PBEsol+U predicts that F4FeKNa in Amm2, no. 38 (on the lattice of KNaMnF4) has a magnetization M of 0.00 μB/atom.
r²SCAN gives CoAg in Cmmm a magnetization M of 0.96 μB/atom.
vdW-DF-cx gives Co in Fm-3m, no. 225 a magnetization M of 1.60 μB/atom. In the lab, it shows a saturation moment per atom of 1.7 μB (close-packed cubic).
PBEsol gives rutile O2V (-0.8% biaxial strain in the (100) plane) a magnetization M of 0.32 μB/atom.